First-principles data

crystal; symmetry; theory; refractive index n (λ → ∞); high-frequency relative permittivity; refractive index n (λ = 589 nm); birefringence in the long-wavelength limit; birefringence Δn at 589 nm; photon energy at which the direct absorption coefficient reaches 1 μm⁻¹ [eV]
Tl2Te3; C2/c; r2SCAN+rVV10 shifted to the HSE06 gap; 4.18; 17.5; 5.76; 0.618; 1.459; 1.12
AmSi2O2N2; P1; r2SCAN shifted to the HSE06 gap; 2.14; 4.58; 2.49; 0.332; 0.871; 1.56